With harmonic transition-state theory on r2SCAN+rVV10//rev-vdW-DF2, we obtain for the reaction Co(iPr-amd)2* → Co(CH3CH(CH3)NC(CH2)NCH(CH3)CH3)(iPr-amd)* + H* on Si-terminated CoSi2(111) precovered with 6.1 H per nm² (1.49 nm² cell, iPr-amd: N,N'-diisopropylacetamidinate) (remark: the same calculation in rev-vdW-DF2 missed its lab check on clean surfaces' barriers; may be too fast, as any rise to the separated fragments isn't counted; may be bound too weakly, as this method favours another spin) a log10 of the forward rate constant in s⁻¹ at 200 °C of 5.1, a log10 of the forward rate constant in s⁻¹ at 300 °C of 6.4 and a log10 of the forward rate constant in s⁻¹ at 400 °C of 7.4. Calculations on a Cl atom (bonded to Ti of the surface) of reacted MoO2Cl2 (split into ClMoO2 (on O and Ti) and Cl (on Ti)) on clean rutile TiO2(110) (at a coverage of 0.87/nm²) with r2SCAN ΔSCF on r2SCAN+rVV10 geometries (remark: its lab check passed, but had no case like this; other products may be lower) yield a Cl 2p3/2 binding energy (referenced to the vacuum level of the adsorbate-free surface, calibrated to one measured line) of 203.92 eV. With r2SCAN on HSE06 geometries, we obtain for palladium at a substitutional site in C in Fd-3m (charge 0, spin 1, about C3v symmetry, nucleus: C with 4 C at 1.48 to 1.56 Å, 2.59 Å from the atom with the most spin, mean of 6 alike) a ∫(ρ↑ − ρ↓) dV over the atom's Voronoi cell of 0.007 electrons. With r2SCAN on HSE06 geometries, we obtain for the scandium-titanium pair (Sc_Zr–Ti_Zr) in monoclinic O2Zr in P21/c (charge 0, spin 1/2, about C1 symmetry, nucleus: Zr with 7 O at 2.06 to 2.26 Å, 2.26 Å from the atom with the most spin) (remark: a lower, rearranged state exists; the isotropic part is numerically unsure by about 3 MHz; the isotropic part lacks core polarization; in a test radical the isotropic part was over 25% off the all-electron value) an a_iso(⁹¹Zr) of 8.47 MHz. Calculations on the etch step (*CH2)SiF2(CH3) + HF(g) + H2O(g) → *CH3 + H2O(g) + SiF3(CH3)(g) (HF breaking the last Si-C back bond, with H2O as the proton's relay) on α-cristobalite SiO2(101) with 4.9 ≡Si-OH per nm² (one OH per surface Si bearing it) (simulation cell with a 1.63 nm² cross-section parallel to the surface) with rev-vdW-DF2//r2SCAN+rVV10 (remark: r2SCAN+rVV10 missed its lab check on barriers) yield an Ea from the adsorbed state of 1.97 eV, a relative energy of the transition state, with the separated reactants as zero of 0.74 eV and a reverse activation energy from the adsorbed products of 2.80 eV. Calculations on the reaction Rh(C2H4)2(Cp)* → Rh(C2H4)2* + (Cp)* on Rh(100) with optB88-vdW//rev-vdW-DF2 (remark: the same calculation in rev-vdW-DF2 missed its lab check; the barrier may be too low, as DFT didn't follow the whole path) yield an Ea,app (from the gas-phase reactant) of -3.13 eV. With PBEsol, we obtain for the tetragonal (P42/nmc) phase of ZrO2 doped with Al on 12.5% of cation sites, with 3.12% of the O sites vacant for charge compensation (on a (001) polar-phase template at -2% epitaxial strain, in its own energetically favored orientation, one Zr28Al4O62 quasirandom configuration) (remark: the same calculation in r2SCAN+rVV10 missed its lab check; the polar phase is strongly distorted; the tetragonal cell is distorted, and is tetragonal only on average) an energy referenced to the polar Pca21 film of -32.2 meV per formula unit. Calculations on the aluminum-boron pair (Al_Mg–B_Mg) in MgO (charge +1, Cs symmetry, local vibrational mode: the 2nd highest of 3) with RPBE at r2SCAN's lattice (remark: its lab check passed, but had no case like this) yield a harmonic wavenumber ν̃ of 770 1/cm. With dielectric-dependent r2SCAN hybrid on r2SCAN geometries, we obtain for Bi on Si's site at the perfect screw dislocation in Si in Fd-3m (Burgers vector 1/2⟨110⟩, line along ⟨110⟩, core structure: glide set, reconstructed with a double period, one defect per 15.4 Å of line) (remark: the same calculation in r2SCAN missed its lab check) a defect–dislocation interaction energy at defect charge q = +1, with attraction counted as positive of 0.41 eV. With r2SCAN on HSE06 geometries, we obtain for the niobium-sulfur pair (Nb_Hf–S_O) in monoclinic HfO2 (charge -1, spin 1, on the O site with 3 Hf at a mean 2.08 Å, about C1 symmetry, nucleus: O with 3 Hf at 2.12 to 2.23 Å and 1 Nb at 2.17 Å, 2.17 Å from the atom with the most spin) (remark: the sign means little, as η is near 1) an oxygen-17 quadrupole coupling constant (QCC) of -0.60 MHz. Calculations on the N adatom on H-terminated Ge(110), each top Ge atom bearing one H (surface coverage 0.74 /nm²) with r2SCAN+rVV10 (remark: at best metastable, as a reacted form is lower in r2SCAN+rVV10; a bond of the surface opens) yield a slab deformation energy of 3.07 eV, an interaction term of the adsorption energy, with adsorbate and surface in their deformed geometries of -5.94 eV, a nonlocal dispersion contribution to the adsorption energy of -0.09 eV, an adsorption ΔZPE of 0.10 eV and a highest harmonic wavenumber of the adsorbate of 777 1/cm. Calculations on the gas-phase reaction Cu[MeC(NMe)2] + H → Cu(CH3NC(CH2)NCH3) + H2 (Me-amd: N,N'-dimethylacetamidinate) with transition-state theory with Eckart tunneling on PW6B95-D3(BJ)//ωB97X-D3(BJ) (remark: not checked against measurements) yield a log₁₀ of the rate coefficient in cm³ molecule⁻¹ s⁻¹ at 100 °C in the high-pressure limit of -13.9, a log₁₀ of the rate coefficient in cm³ molecule⁻¹ s⁻¹ at 200 °C in the high-pressure limit of -13.4, a log₁₀ of the rate coefficient in cm³ molecule⁻¹ s⁻¹ at 300 °C in the high-pressure limit of -12.9 and a log₁₀ of the rate coefficient in cm³ molecule⁻¹ s⁻¹ at 400 °C in the high-pressure limit of -12.6. With RPBE on rescaled r2SCAN geometries, we obtain for an added carbon atom in amorphous Ta50N32O18 (one cell, peak of the easiest percolating path (highest saddle), atoms nearby N 1.46 Å, Ta 2.15, 2.17, 2.26, 2.27, 2.60 Å, bare DFT energy without ZPE) (remark: not checked against measurements; for H in metallic glasses such barriers are mostly above the measured ones; a learned potential made the glass) an Ea,perm per atom (diamond reference) of 2.58 eV. Calculations on antisite disorder in CoSi in P213 (Bragg–Williams order parameter 0.75, with 1 for perfect order and 0 for complete disorder, initialized ferromagnetically) with PBEsol yield a g(EF), electronic density of states per atom at the Fermi level of 0.53 states/(eV atom) and an excess energy per atom over the defect-free crystal of 0.250 eV/atom. Calculations on sulfur substituting for carbon adjacent to vanadium substituting for silicon in 4H-CSi in P63mc (4H polytype, charge 0, spin 3/2, on the quasi-cubic site of C and the quasi-cubic site of Si, about Cs symmetry, nucleus: S with 3 Si at 2.17 Å and 1 V at 2.30 Å, part of the defect, 2.3 Å from the atom with the most spin) with r2SCAN on HSE06 geometries yield an e²Qq/h of ³³S of 7.86 MHz and a ∫(ρ↑ − ρ↓) dV over the atom's Voronoi cell of 0.076 electrons. With r2SCAN on HSE06 geometries, we obtain for the silver-gallium pair (Ag_Zn–Ga_Zn) in OZn (charge +1, spin 1/2, about C1 symmetry, nucleus: Ga with 4 O at 1.83 to 1.87 Å, part of the defect, 3.53 Å from the atom with the most spin) a ⁶⁹Ga quadrupole coupling constant of -11.2 MHz and a ∫(ρ↑ − ρ↓) dV over the atom's Voronoi cell of 0.000 electrons. Calculations on a near-interface H-decorated B_C defect in the polar-face SiO2/4H-SiC stack (distance from interface 1 1.3 Å, within 4H-SiC, (0001) Si-face in contact with SiO2) with HSE06 (remark: one site in one model; its depth differs with its charge) yield a net spin polarization N↑ − N↓ in charge state 0 of 0.00 μ_B. With PBEsol, we obtain for the band of the antisymmetric Si-N stretch of NH2 bonded to two Si (one mode per cell) at the reacting site before the step N-MoCl4* + NH3 → N-MoCl3(NH2)* + HCl (earlier: MoCl5 binds at N-H and loses Cl as HCl; one surface proton had also moved) on β-Si3N4(0001) with 6.0 NH2 and 6.0 NH per nm² (1.5 nm² cell) (remark: not checked against measurements; less sure, as it couples to atoms that were held) a surface-normal component of the infrared intensity per cell of 0.4 km/mol. With collision theory for hard spheres 5 Å across, we obtain for the metathesis reaction Ru(CH3)Cl3 + Al(CH3)3 → Ru(CH3)2Cl2 + Al(CH3)2Cl in the gas phase (remark: not checked against measurements; no saddle was found, and the real rate may be far lower; needs a change of spin, so may be far slower) an upper bound on log10(k∞/cm³ molecule⁻¹ s⁻¹) on the singlet surface at 100 °C of -9.5, an upper bound on log10(k∞/cm³ molecule⁻¹ s⁻¹) on the singlet surface at 200 °C of -9.5, an upper bound on log10(k∞/cm³ molecule⁻¹ s⁻¹) on the singlet surface at 300 °C of -9.4 and an upper bound on log10(k∞/cm³ molecule⁻¹ s⁻¹) on the singlet surface at 400 °C of -9.4. With r2SCAN+rVV10, we obtain for a free-standing (111) film of 6 cation layers cut from monoclinic (P21/c) Hf0.5Zr0.5O2 (Hf and Zr in alternate planes, bare, doped with 1 Si for Hf per 49 Å² cell, dopants in the outermost cation layer) (remark: not checked against measurements; includes a lasting rearrangement of the host) a Si solution energy E_sol (α-cristobalite as source, monoclinic HfO2 as by-product) of 0.250 eV per Si and a change in E_vac(dopant side) − E_vac(far side) due to doping of 0.33 eV. Calculations on the band of the rock of CH3 bonded to C (mixed with the twist of CH2 bonded to C and two Ru; the 4th highest in wavenumber of 4 such; one mode per cell) at the reacting site after the step ZnEt2 → ZnEt* + Et* on Ru(0001), with a quarter layer of O in hcp hollows (2×2) (1.0 nm² cell) with rev-vdW-DF2 (remark: not checked against measurements; the product may have lower forms) yield a surface-normal component of the infrared intensity per cell of 0.0 km/mol. With r2SCAN, we obtain for a Ga atom (bonded to 4 O; 3.57 Å from the defect) at an O vacancy holding one H (charge +1; as H on metal; the missing O was bonded to 3 Ga; nearest metals Ga at 1.8 Å, Ga at 1.9 Å, Ga at 2.2 Å, Ga at 3.6 Å and Ga at 3.8 Å) in amorphous In-Ga oxide (In:Ga = 1:5) (remark: such values missed their lab check; a learned potential made the glass) a ⁷¹Ga NMR quadrupolar coupling parameter C_Q of 17.4 MHz and a η (EFG) of 0.78. With optB86b-vdW on r2SCAN geometries, we obtain for interstitial Fe in ZrSi2 in Cmcm (remark: not checked against measurements) a solution energy of Fe relative to bulk Fe of -1.02 eV. Calculations on C on O's site with added H near the interface of amorphous Al2O3 on β-Ga2O3(-201) (β-Ga2O3, 3.4 Å from interface 1) with r2SCAN (remark: one site in one model; the same calculation in HSE06 missed its lab check) yield a defect transition energy (+1/-1) measured upward from the top of the β-Ga2O3 valence band of 1.82 eV.